DFT results

At the DFT (r2SCAN) level, InMg₂Y₃ (P4/mmm, no. 123) shows a density of states within about 0.2 eV of the Fermi level of 0.883 states/eV per atom.

According to revTPSS, a neutral Sn vacancy (VSn) (site 2 of 3) in ordered Sn₀.₅Ge₀.₅ (P1̄, no. 2) (cell size N_atoms = 24) has a density of states within about 0.4 eV of the Fermi level of 0.140 states/eV per atom.

At the HISS+SOC level, CoTeY₃ (010) (P2₁/m, no. 11) (slab thickness = 3.9 Å) (remark: doubtful: it includes the strain energy of another functional's geometry) shows a surface energy of 1.0 J/m².

According to LAK, In substituting for Ge in GeS2 (I-42d) (1 in 16) (remark: doubtful) has a net spin moment of the cell of 0.963 μB.

According to hybrid DFT (HSE06), CoCu₄Pt (P3̄m1, no. 164) has a computed band gap of 0.0 eV.

According to DFT (PBEsol), a neutral Ga vacancy (VGa) (next to 3 P and 1 S) in Ga₃In₂P₃S₃ (Pm, no. 6) (33-atom supercell, referenced to the pure elements) has a formation energy of 3.8 eV.

At the DFT (PBEsol) level, the (100) surface of MgCd4Se5 (I-4) (14.4 Å film) shows an electron affinity of 4.9 eV.

According to PET-OMat-S (machine-learned potential), Nb-site Sb (SbNb) in CNNbTi (I4₁md, no. 109) (1 in every 8 substituted) has a substitution energy of 5.9 eV.

At the hybrid DFT (HSE06) level, As₂La₄STe (110) (Imma, no. 74) (slab thickness = 9.2 Å) (remark: doubtful) shows a density of states within about 0.2 eV of the Fermi level of 0.272 states/eV per atom.

At the r²SCAN-L level, an ultrathin sheet of GaIn₃SSe₃ (Pmc2₁, no. 26) (2 ML) (remark: doubtful) shows an ionization energy of 5.9 eV.

At the DFT (r2SCAN) level, Bi₄PdRh (P4/mmm, no. 123) shows a volume of 26 Å³ per atom.

At the DFT (LDA) level, CsAsH2 (Cm) shows a hole mass (harmonic mean over directions) of 1.846 m_e.

According to hybrid DFT (HSE06), InNbTa (100) (I4mm, no. 107) (slab thickness = 6.9 Å) (remark: doubtful: it includes the strain energy of another functional's geometry) has a surface energy of 2.3 J/m².

At the DFT (r2SCAN) level, a neutral interstitial H atom (Hᵢ) in AuCa₃Ge₂In₃ (P31m, no. 157) (cell size N_atoms = 27) shows a density of states within about 0.4 eV of the Fermi level of 0.212 states/eV per atom.

At the DFT (r2SCAN) level, Cl₆MnTlV (P312, no. 149) shows a lattice constant a of 6.393 Å, a lattice constant c of 7.045 Å, a density of 3.483 g/cm³, a mean distance to the nearest neighbour of 2.497 Å and a shortest distance between two atoms of 2.397 Å.

According to vdW-DF3-opt2, Al₄As₄SeZn (R3m, no. 160) (remark: doubtful: it includes the strain energy of another functional's geometry) has a formation energy of -0.5 eV per atom.

According to DFT (PBEsol), the (11-20) surface of ZrNb2MoN4 (P3m1) (7.5 Å film) has a surface energy of 2.4 J/m².

According to optB88-vdW, Ti2TaNbRu2Al10 (I4/mmm) has a formation energy of -0.3 eV per atom.

At the MS-PBEl level, a neutral Rh-on-In antisite in RhPt5In2 (Pbam) (32-atom cell, from the pure elements) (remark: doubtful: it includes the strain energy of another functional's geometry) shows a formation energy of 1.7 eV.

At the DFT (PBEsol) level, the (010) surface of ZrTi2GeO8 (Cmm2) (9.9 Å film) shows a surface energy of 0.9 J/m².

According to DFT (PBEsol), Mg₂Rh (110) (Cmcm, no. 63) (slab thickness = 12.4 Å) has a surface energy of 1.4 J/m².

According to DFT (r2SCAN), Na2UO4 (Pbam) has a computed widest gap near the Fermi level of 2.127 eV and a computed gap between filled and empty levels of 2.127 eV.

According to DFT (PBEsol), Cd₃Hg₂STe₄ (112̄0) (R3m, no. 160) (slab thickness = 6.8 Å) has a surface energy of 0.2 J/m².

According to HISS, rock salt PbSe (Fm3̄m, no. 225) has a bulk modulus of 54 GPa. In the lab, PbSe (Fm-3m) shows a bulk modulus of 50 GPa.

According to HSE06+D3(BJ), Zn2In4Se5S3 (Pm) (remark: doubtful: it includes the strain energy of another functional's geometry) has an energy of mixing from ZnIn2S4 and ZnIn2Se4 in the R3m structure of 2.266 meV/atom.

According to DFT (PBEsol), Sc2Ge (P4/nmm) has a formation energy of -0.7 eV per atom.

According to SCAN+rVV10, MoNTa (P4/nmm, no. 129) has a density of states within about 0.4 eV of the Fermi level of 0.264 states/eV per atom.

At the DFT (PBEsol) level, the (001) surface of USb (Fm-3m) (18.3 Å film) shows a magnetic moment of 1.3 μB per atom.

According to hybrid DFT (HSE06), As-site Se (SeAs) (site 1 of 2) in As₃Ge₂Mg₂P (C2, no. 5) (1 in every 12 substituted) has a computed widest gap near the Fermi level of 1.224 eV and a computed gap between filled and empty levels of 0.000 eV.

At the TPSSh level, In₃Rb₂ (I4/mmm, no. 139) (remark: doubtful) shows a computed band gap of 0.4 eV.

At the DFT (LDA) level, a neutral vanadium vacancy (Vac_V) in Ag₂KO₄V (I4̄2m, no. 121) (32-atom supercell, referenced to the pure elements) (remark: doubtful: it includes the strain energy of another functional's geometry) shows a formation energy of 14.1 eV.

According to PET-MAD-S 1.6 (machine-learned potential), Ba-site K (KBa) in BaGa₆Mg₂ (Immm, no. 71) (1 in every 4 substituted) has a substitution energy of 1.5 eV.